Relaxed structures from a DFT study of Si on Ga's site next to Zn on Ga's site in GaN (P63mc)

They can include metastable forms and reference structures, such as a clean host or a free molecule. Learned potentials proposed many of the starting structures, and made any amorphous part.

A periodic cell (Ga76N78SiZn), relaxed in HSE06:
156
Lattice="11.1469 -2.7582 5.178 -1.5924 -8.2745 10.356 6.3697 -5.5163 -10.356" pbc="T T T"
N 7.958 -6.433 -8.407
Ga 6.371 -7.364 -7.762
N 6.374 -7.359 -5.815
N 9.563 -7.35 -5.82
N 12.769 -7.354 -5.813
N 4.788 -4.591 -5.845
Ga 6.367 -9.197 -5.164
Ga 4.782 -6.433 -5.186
Ga 7.965 -6.432 -5.187
Ga 11.157 -6.435 -5.179
N 6.358 -9.201 -3.211
N 9.556 -9.191 -3.235
N 12.741 -9.195 -3.225
N 15.927 -9.197 -3.226
N 4.773 -6.429 -3.24
N 7.964 -6.433 -3.24
N 11.151 -6.436 -3.227
N 3.185 -3.674 -3.231
N 6.369 -3.68 -3.226
Ga 4.777 -10.136 -2.574
Ga 7.966 -10.111 -2.575
Ga 11.142 -10.11 -2.586
Ga 14.328 -10.116 -2.586
Ga 9.551 -7.355 -2.592
Ga 12.737 -7.357 -2.589
Ga 15.921 -7.357 -2.615
Ga 6.368 -7.35 -2.577
Ga 4.775 -4.598 -2.586
Ga 7.961 -4.602 -2.584
N 8.02 -10.144 -0.663
N 6.36 -7.301 -0.661
N 6.225 -12.795 -0.589
N 4.705 -10.312 -0.612
N 11.16 -10.112 -0.635
N 14.338 -10.115 -0.636
N 3.201 -7.385 -0.637
N 9.555 -7.353 -0.639
N 12.743 -7.355 -0.637
N 4.762 -4.58 -0.636
N 7.967 -4.589 -0.632
N 11.147 -4.594 -0.631
N 3.162 -1.812 -0.636
Ga 11.132 -11.951 -0.007
Ga 14.331 -11.955 0.004
Si 4.762 -11.947 -0.012
Ga 7.949 -11.917 0.001
Zn 6.377 -9.202 0.009
Ga 9.547 -9.201 -0.008
Ga 12.744 -9.197 0.001
Ga 4.79 -6.438 -0.005
Ga 7.944 -6.446 -0.008
Ga 11.142 -6.439 -0.004
Ga 14.335 -6.435 -0.008
Ga 3.176 -3.667 -0.001
Ga 6.367 -3.681 -0.004
Ga 1.568 -0.91 0.005
N 4.771 -11.956 1.783
N 7.958 -11.952 1.949
N 11.144 -11.954 1.949
N 1.595 -6.439 1.95
N 9.558 -14.712 1.954
N 14.338 -11.96 1.962
N 3.181 -9.199 1.951
N 6.369 -9.195 2.026
N 9.557 -9.195 1.952
N 12.744 -9.198 1.955
N 4.775 -6.432 1.953
N 7.962 -6.432 1.954
N 11.148 -6.437 1.952
N 3.18 -3.674 1.953
N 6.369 -3.677 1.952
N 9.556 -3.668 1.967
Ga 6.372 -12.868 2.559
Ga 9.552 -12.87 2.585
Ga 12.736 -12.867 2.588
Ga 4.788 -10.098 2.563
Ga 7.954 -10.101 2.589
Ga 11.145 -10.112 2.585
Ga 14.34 -10.116 2.587
Ga 3.19 -7.355 2.586
Ga 6.368 -7.364 2.587
Ga 9.55 -7.358 2.583
Ga 12.742 -7.358 2.584
Ga 1.592 -4.601 2.59
Ga 4.776 -4.599 2.585
Ga 7.96 -4.599 2.585
Ga 11.146 -4.603 2.586
Ga 3.188 -1.838 2.587
Ga 6.373 -1.842 2.588
N 6.356 -12.864 4.51
N 9.551 -12.874 4.538
N 12.727 -12.872 4.54
N 1.588 -10.111 4.543
N 4.769 -10.129 4.525
N 11.151 -10.114 4.541
N 3.185 -7.355 4.542
N 9.554 -7.354 4.541
N 12.743 -7.363 4.539
N 1.591 -4.598 4.545
N 4.781 -4.591 4.54
N 7.977 -4.576 4.543
N 11.148 -4.603 4.54
N 14.456 -15.578 4.594
N 7.97 -10.117 4.551
N 6.371 -7.341 4.552
Ga 12.753 -14.693 5.182
Ga 4.776 -11.951 5.182
Ga 7.957 -11.953 5.17
Ga 11.139 -11.95 5.176
Ga 14.337 -11.984 5.18
Ga 3.187 -9.197 5.172
Ga 6.368 -9.193 5.157
Ga 9.557 -9.195 5.177
Ga 12.753 -9.208 5.173
Ga 1.591 -6.438 5.18
Ga 4.777 -6.432 5.181
Ga 7.964 -6.43 5.177
Ga 11.149 -6.449 5.175
Ga 3.186 -3.675 5.176
Ga 6.372 -3.678 5.18
Ga 9.573 -3.685 5.186
N 12.742 -14.709 7.127
N 7.958 -11.957 7.125
N 11.143 -11.954 7.13
N 3.184 -9.196 7.128
N 6.364 -9.195 7.12
N 9.554 -9.194 7.132
N 1.578 -6.444 7.137
N 4.769 -6.435 7.136
N 7.961 -6.435 7.132
N 11.148 -6.438 7.128
Ga 9.55 -12.871 7.768
Ga 12.735 -12.867 7.769
Ga 1.592 -10.11 7.763
Ga 4.777 -10.113 7.766
Ga 7.956 -10.115 7.756
Ga 11.148 -10.114 7.762
Ga 3.176 -7.356 7.769
Ga 6.365 -7.357 7.764
Ga 9.553 -7.355 7.765
Ga -0.02 -7.341 7.76
N 4.774 -10.112 9.722
N 7.959 -10.112 9.713
N 11.148 -10.114 9.715
N 3.156 -7.366 9.722
N 6.363 -7.357 9.723
N 9.553 -7.352 9.717
Ga 9.553 -9.193 10.335
Ga 7.96 -11.948 10.358
Ga 11.144 -11.948 10.359
Ga 3.181 -9.195 10.357
Ga 6.369 -9.196 10.357
N 11.143 -11.941 12.323
N 6.381 -9.199 12.323
N 9.552 -9.198 12.283
Ga 7.981 -10.104 12.941

A periodic cell (Ga76N78SiZn), relaxed in DD-r2SCAN (18.4% exact exchange):
156
Lattice="11.0986 -2.7462 5.1569 -1.5855 -8.2385 10.3138 6.342 -5.4924 -10.3138" pbc="T T T"
N 7.923 -6.405 -8.372
Ga 6.344 -7.331 -7.73
N 6.347 -7.326 -5.791
N 9.521 -7.318 -5.795
N 12.713 -7.321 -5.789
N 4.767 -4.57 -5.82
Ga 9.514 -9.151 -5.158
Ga 4.761 -6.405 -5.164
Ga 7.93 -6.403 -5.165
Ga 11.109 -6.407 -5.157
Ga 6.339 -9.157 -5.143
N 6.33 -9.16 -3.197
N 9.514 -9.15 -3.221
N 12.685 -9.154 -3.211
N 15.858 -9.156 -3.212
N 4.753 -6.401 -3.226
N 7.93 -6.405 -3.226
N 11.102 -6.407 -3.213
N 3.171 -3.657 -3.217
N 6.341 -3.663 -3.211
Ga 4.757 -10.09 -2.562
Ga 7.931 -10.066 -2.564
Ga 11.093 -10.066 -2.574
Ga 14.266 -10.072 -2.574
Ga 6.34 -7.317 -2.566
Ga 9.509 -7.322 -2.58
Ga 12.682 -7.325 -2.577
Ga 15.852 -7.325 -2.602
Ga 4.754 -4.578 -2.574
Ga 7.926 -4.582 -2.572
N 7.984 -10.099 -0.66
N 6.332 -7.268 -0.658
N 6.199 -12.74 -0.586
N 4.685 -10.265 -0.609
N 11.111 -10.068 -0.632
N 14.275 -10.07 -0.633
N 3.186 -7.352 -0.634
N 9.513 -7.321 -0.636
N 12.688 -7.322 -0.634
N 4.741 -4.56 -0.632
N 7.932 -4.569 -0.629
N 11.098 -4.573 -0.627
N 3.149 -1.803 -0.633
Si 4.741 -11.894 -0.01
Ga 7.914 -11.866 0.002
Ga 11.083 -11.898 -0.006
Ga 14.268 -11.902 0.005
Zn 6.348 -9.161 0.009
Ga 9.505 -9.16 -0.006
Ga 12.688 -9.156 0.002
Ga 4.769 -6.409 -0.003
Ga 7.91 -6.418 -0.006
Ga 11.094 -6.411 -0.002
Ga 14.273 -6.407 -0.007
Ga 3.162 -3.65 0.001
Ga 6.339 -3.665 -0.002
Ga 1.562 -0.906 0.006
N 4.75 -11.903 1.778
N 9.516 -14.648 1.947
N 7.923 -11.9 1.942
N 11.095 -11.902 1.941
N 3.167 -9.159 1.944
N 9.516 -9.155 1.945
N 12.689 -9.158 1.947
N 1.588 -6.41 1.943
N 4.754 -6.404 1.946
N 7.928 -6.404 1.947
N 11.1 -6.408 1.945
N 3.166 -3.657 1.945
N 6.341 -3.66 1.945
N 14.276 -11.908 1.955
N 6.341 -9.154 2.018
N 9.514 -3.651 1.96
Ga 6.344 -12.811 2.551
Ga 9.51 -12.814 2.576
Ga 12.681 -12.811 2.578
Ga 4.767 -10.054 2.555
Ga 7.919 -10.057 2.579
Ga 11.097 -10.068 2.576
Ga 14.278 -10.072 2.577
Ga 3.176 -7.322 2.576
Ga 6.341 -7.331 2.577
Ga 9.508 -7.326 2.574
Ga 12.686 -7.326 2.575
Ga 1.585 -4.58 2.581
Ga 4.755 -4.578 2.576
Ga 7.925 -4.579 2.575
Ga 11.097 -4.582 2.577
Ga 3.173 -1.829 2.578
Ga 6.345 -1.833 2.578
N 6.329 -12.808 4.493
N 9.509 -12.817 4.52
N 12.672 -12.815 4.522
N 1.581 -10.066 4.525
N 4.748 -10.084 4.507
N 7.935 -10.072 4.533
N 11.103 -10.069 4.523
N 3.171 -7.323 4.525
N 6.343 -7.308 4.534
N 9.513 -7.321 4.523
N 12.688 -7.33 4.521
N 1.584 -4.577 4.527
N 4.76 -4.571 4.522
N 7.942 -4.556 4.525
N 11.099 -4.582 4.523
N 14.392 -15.51 4.575
Ga 6.341 -9.152 5.137
Ga 12.697 -14.63 5.162
Ga 4.755 -11.899 5.163
Ga 7.922 -11.9 5.151
Ga 11.091 -11.898 5.156
Ga 14.275 -11.93 5.16
Ga 3.173 -9.156 5.153
Ga 9.515 -9.154 5.157
Ga 12.697 -9.167 5.153
Ga 1.584 -6.41 5.16
Ga 4.756 -6.403 5.161
Ga 7.93 -6.402 5.157
Ga 11.101 -6.42 5.155
Ga 6.344 -3.661 5.16
Ga 9.53 -3.668 5.166
N 12.687 -14.645 7.099
N 7.923 -11.904 7.097
N 11.095 -11.901 7.102
N 3.171 -9.155 7.099
N 6.337 -9.154 7.092
N 9.513 -9.153 7.104
N 1.571 -6.415 7.109
N 4.748 -6.406 7.108
N 7.926 -6.406 7.103
N 11.099 -6.41 7.1
Ga 9.509 -12.815 7.738
Ga 12.68 -12.81 7.739
Ga 1.585 -10.066 7.733
Ga 4.757 -10.069 7.735
Ga 7.922 -10.071 7.726
Ga 11.1 -10.069 7.732
Ga -0.02 -7.309 7.73
Ga 3.162 -7.323 7.738
Ga 6.337 -7.324 7.733
Ga 9.511 -7.322 7.735
N 4.754 -10.067 9.683
N 7.924 -10.068 9.675
N 11.099 -10.069 9.677
N 3.142 -7.333 9.683
N 6.335 -7.324 9.684
N 9.512 -7.32 9.678
Ga 7.925 -11.896 10.317
Ga 11.096 -11.896 10.318
Ga 3.168 -9.154 10.317
Ga 6.342 -9.155 10.317
Ga 9.511 -9.153 10.294
N 9.51 -9.157 12.234
N 11.094 -11.889 12.274
N 6.353 -9.158 12.274
Ga 7.946 -10.06 12.889

A periodic cell (Ga76N78SiZn), relaxed in r2SCAN:
156
Lattice="11.1433 -2.7573 5.1844 -1.5919 -8.2718 10.3687 6.3676 -5.5145 -10.3687" pbc="T T T"
N 7.955 -6.431 -8.417
Ga 6.369 -7.361 -7.77
N 4.786 -4.589 -5.852
N 6.372 -7.356 -5.823
N 12.764 -7.351 -5.82
N 9.56 -7.347 -5.827
Ga 6.365 -9.194 -5.169
Ga 9.552 -9.188 -5.184
Ga 4.78 -6.431 -5.19
Ga 7.962 -6.429 -5.191
Ga 11.154 -6.432 -5.183
N 6.356 -9.197 -3.215
N 9.552 -9.187 -3.239
N 12.736 -9.191 -3.229
N 15.922 -9.193 -3.229
N 4.772 -6.427 -3.244
N 7.961 -6.431 -3.244
N 11.147 -6.433 -3.231
N 3.184 -3.672 -3.236
N 6.367 -3.678 -3.23
Ga 4.776 -10.131 -2.574
Ga 7.963 -10.106 -2.575
Ga 11.138 -10.106 -2.586
Ga 14.323 -10.112 -2.587
Ga 9.548 -7.352 -2.593
Ga 12.733 -7.354 -2.59
Ga 15.917 -7.354 -2.615
Ga 6.365 -7.347 -2.578
Ga 4.773 -4.596 -2.587
Ga 7.958 -4.6 -2.585
N 8.012 -10.138 -0.663
N 6.357 -7.303 -0.661
N 6.224 -12.79 -0.59
N 4.707 -10.305 -0.612
N 11.156 -10.108 -0.636
N 14.333 -10.111 -0.637
N 3.2 -7.382 -0.638
N 9.551 -7.351 -0.641
N 12.739 -7.352 -0.638
N 4.76 -4.579 -0.637
N 7.964 -4.588 -0.633
N 11.143 -4.592 -0.632
N 3.162 -1.811 -0.637
Si 4.761 -11.941 -0.01
Ga 7.945 -11.912 0.003
Ga 11.128 -11.946 -0.005
Ga 14.326 -11.95 0.006
Zn 6.373 -9.198 0.011
Ga 9.542 -9.197 -0.006
Ga 12.739 -9.193 0.003
Ga 4.789 -6.436 -0.003
Ga 7.941 -6.445 -0.005
Ga 11.138 -6.437 -0.001
Ga 14.33 -6.432 -0.006
Ga 3.175 -3.665 0.001
Ga 6.365 -3.68 -0.002
Ga 1.568 -0.909 0.007
N 4.769 -11.951 1.785
N 9.555 -14.707 1.957
N 14.334 -11.956 1.965
N 7.955 -11.947 1.951
N 11.14 -11.95 1.951
N 3.18 -9.195 1.953
N 6.367 -9.191 2.023
N 9.553 -9.192 1.954
N 12.74 -9.195 1.957
N 1.594 -6.436 1.952
N 4.774 -6.43 1.955
N 7.959 -6.43 1.956
N 11.144 -6.434 1.954
N 3.179 -3.672 1.955
N 6.367 -3.675 1.954
N 9.553 -3.666 1.969
Ga 6.37 -12.863 2.565
Ga 9.548 -12.865 2.59
Ga 12.732 -12.862 2.593
Ga 4.787 -10.094 2.569
Ga 7.951 -10.097 2.594
Ga 11.141 -10.108 2.59
Ga 14.336 -10.112 2.592
Ga 3.189 -7.352 2.591
Ga 6.366 -7.362 2.592
Ga 9.547 -7.355 2.588
Ga 12.737 -7.355 2.589
Ga 1.592 -4.598 2.596
Ga 4.774 -4.597 2.591
Ga 7.957 -4.597 2.59
Ga 11.142 -4.601 2.591
Ga 3.187 -1.837 2.593
Ga 6.371 -1.841 2.593
N 6.354 -12.859 4.516
N 9.548 -12.869 4.543
N 12.724 -12.866 4.546
N 1.588 -10.107 4.548
N 4.768 -10.124 4.53
N 11.147 -10.11 4.546
N 3.184 -7.352 4.548
N 9.551 -7.351 4.546
N 12.739 -7.36 4.544
N 4.779 -4.589 4.546
N 7.974 -4.574 4.548
N 11.144 -4.601 4.546
N 14.451 -15.572 4.599
N 7.967 -10.113 4.556
N 6.369 -7.338 4.557
N 1.59 -4.596 4.55
Ga 12.748 -14.688 5.19
Ga 14.334 -11.978 5.188
Ga 4.775 -11.947 5.19
Ga 7.954 -11.948 5.179
Ga 11.136 -11.946 5.185
Ga 3.186 -9.193 5.181
Ga 6.367 -9.189 5.166
Ga 9.553 -9.191 5.186
Ga 12.749 -9.205 5.182
Ga 1.59 -6.436 5.189
Ga 4.775 -6.429 5.189
Ga 7.962 -6.428 5.186
Ga 11.146 -6.446 5.184
Ga 6.37 -3.676 5.189
Ga 9.569 -3.683 5.194
N 12.737 -14.704 7.136
N 7.955 -11.953 7.134
N 11.14 -11.949 7.138
N 3.183 -9.192 7.136
N 6.362 -9.191 7.129
N 9.551 -9.19 7.141
N 1.578 -6.441 7.146
N 4.767 -6.432 7.145
N 7.958 -6.432 7.14
N 11.144 -6.436 7.137
Ga 9.547 -12.866 7.78
Ga 12.731 -12.862 7.781
Ga 1.592 -10.106 7.775
Ga 4.776 -10.11 7.777
Ga 7.954 -10.111 7.768
Ga 11.145 -10.11 7.774
Ga 3.175 -7.353 7.78
Ga 6.363 -7.354 7.776
Ga 9.55 -7.352 7.777
Ga -0.02 -7.338 7.772
N 4.773 -10.108 9.734
N 7.956 -10.108 9.725
N 11.144 -10.11 9.727
N 3.155 -7.362 9.734
N 6.361 -7.353 9.735
N 9.55 -7.349 9.729
Ga 7.957 -11.944 10.373
Ga 11.14 -11.944 10.374
Ga 3.18 -9.191 10.372
Ga 6.367 -9.192 10.372
Ga 9.549 -9.19 10.35
N 11.139 -11.937 12.338
N 6.378 -9.195 12.338
N 9.549 -9.194 12.298
Ga 7.978 -10.101 12.959
